DFT results

* Au<sub>5</sub>Ca<sub>4</sub>Sr in P4/mmm: DFT-r2SCAN dip position in the reflection spectrum 520 nm, reflectivity at the bottom of the spectral dip 32 %